| formula | system | theory | remark | core-level Hf 4f7/2 binding energy (from the vacuum level of the adsorbate-free surface, calibrated to one measured line) [eV] |
|---|---|---|---|---|
| amorphous HfO2 with 6.7 OH groups/nm² | surface Hf atom (bonded to 7 O, and to Cl of the adsorbate; 3.3 Å below the adsorbate-free surface's top heavy atom) beside intact adsorbed SiMe2Cl2, at a coverage of 0.84/nm² | r2SCAN ΔSCF on r2SCAN+rVV10 geometries | its lab check passed, but had no case like this; one small patch, and a learned potential made the glass; its calibration, in a metal, may not carry over; at best metastable, as a reacted form is lower; a bond of the surface opens; less sure for a transition metal in a compound | 20.95 |